Simulation summary

Task: estimate the SCAN+rVV10 result for monoclinic scandium oxide bromide (space group C2/m, No. 12).
Answer: CBM effective mass 2.48 m0

Task: estimate the PBEsol result for tetragonal CoCs2H4 (space group I4/mmm, No. 139).
Answer: CBM effective mass 2.09 m0

Task: estimate the HSE06+D3 result for triclinic C10H14O4Pt (space group P-1, No. 2) (under biaxial strain of -0.8% in the (001) plane).
Answer: CBM effective mass 2.33 m0

Q: What does PBEsol give for triclinic silicon(IV) oxide (space group P1, No. 1) (+1% uniaxial strain parallel to [100]) (remark: doubtful: it relaxed to a cell whose proportions differ from the given one's by over 8%)?
A: The CBM effective mass is 0.59 m0.
Experimentally, SiO2 (amorphous) has an electron mass of 0.5 m_e (film, tunnelling effective mass, thermally grown thin oxide, Fowler-Nordheim tunnelling).

Q: What does PBEsol give for tetragonal C3A (space group I4/mmm, No. 139)?
A: The CBM effective mass is 0.56 m0.

Q: What does LDA give for CSe2 (space group P42/mnm) (at 1.5 GPa)?
A: The CBM effective mass is 0.60 m0.

Task: estimate the r2SCAN result for Pb2HgSe2Cl2 (space group C2/m) (on the lattice of Pb2HgS2Cl2).
Answer: CBM effective mass 0.53 m0

Task: estimate the mTASK result for Sn2ZrSSe5 (space group P3m1).
Answer: CBM effective mass 0.46 m0